DFT results

full-Heusler AlCo$_{2}$Fe (uniaxially strained by -2.4% along [001]) was studied in r²SCAN, where its magnetization M equals 1.25 μ_B/atom. When unstrained AlCo2Fe (Heusler, Fm-3m) is measured, the saturation moment per atom is 1.24 μB.
Within GGA-PBEsol, CSi$_{5}$ (space group No. 44) (remark: doubtful) is found to have a bulk resistivity at room temperature of 67.8 uOhm cm.
Within HSE, Ag$_{3}$BrF$_{4}$Na$_{2}$ (space group No. 8) is found to have an effective mass of electrons of 0.44 m_0.
Within GGA-PBEsol, AsSr$_{4}$ (space group No. 221) (remark: without LO-TO splitting) is found to have a highest phonon wavenumber at q = 0 (without LO–TO splitting) of 158 cm^-1.
ordered Sr$_{0.25}$Ca$_{0.75}$O (space group No. 221) (+1% isotropic strain within the (001) plane) was studied in PET-OMat-S (machine-learned potential), where its strain energy per atom equals 1.890 meV/atom and its average in-plane stress (tensile positive) equals 1.965 GPa.
Within HSE, GeHf$_{2}$N (space group No. 194) is found to have a mean atomic volume of 15.2 Å^3/atom.
KLiMg$_{3}$O$_{4}$ (space group No. 8) was studied in GGA-PBEsol, where its mean atomic volume equals 12.3 Å^3/atom.
Within GGA-PBEsol, Ca$_{3}$I$_{2}$MgNP (space group No. 6) is found to have a mean atomic volume of 24.2 Å^3/atom.
C$_{3}$Ge$_{2}$Si (space group No. 44) was studied in GGA-PBEsol (remark: doubtful: the gap is so narrow that the bands may be inverted), where its effective mass of electrons equals 0.34 m_0.
Mg2SiGeBi4 (space group I-4) was studied in AM05, where its isotropic shear modulus μ (Hill approximation) equals 13.36 GPa, its VRH Young's modulus equals 35.64 GPa, its second-order elastic constant C$_{11}$ equals 50.25 GPa, its second-order elastic constant C$_{12}$ equals 30.12 GPa, its second-order elastic constant C$_{13}$ equals 30.09 GPa and its second-order elastic constant C$_{33}$ equals 42.82 GPa.
Within HSE, Cu$_{2}$In$_{2}$Sr (space group No. 139) (remark: without LO-TO splitting) is found to have a highest phonon wavenumber at q = 0 (without LO–TO splitting) of 156 cm^-1.
Within r²SCAN, BSi2As (space group I-42d) is found to have a compression modulus of 114 GPa.
AuPdSnZr (space group No. 216) was studied in GGA-PBEsol, where its mean atomic volume equals 18.4 Å^3/atom.
Within HSE03, HfS$_{6}$V$_{3}$ (space group No. 148) is found to have a harmonic mean of the directional hole effective masses of 1.445 m_0, an isotropic shear modulus μ (Hill approximation) of 29.93 GPa, a VRH Young's modulus of 72.93 GPa, a second-order elastic constant C$_{11}$ of 72.09 GPa, a second-order elastic constant C$_{12}$ of 21.17 GPa and a second-order elastic constant C$_{13}$ of 24.54 GPa.
Cu$_{2}$Ni$_{3}$Y (space group No. 191) (-0.75% isotropic strain within the (0001) plane) was studied in r²SCAN, where its density of states N(E) averaged over approximately E$_{F}$ ± 0.2 eV equals 0.642 states/eV per atom, its strain energy per atom equals 1.317 meV/atom and its average in-plane stress (tensile positive) equals -2.156 GPa.
LiVF6 (space group C2/m) (+2.4% uniaxial strain along [001]) was studied in r2SCAN+D3(BJ), where its computed direct gap E$_{g}$,dir equals 3.432 eV.